Crystal	Space group	Theory	Remark	Magnetic moment per atom [Bohr magnetons per atom]
monoclinic Cu1 Mn2 Se4	No. 12	LDA	doubtful: the result may owe much to the strain of another method's geometry	0.94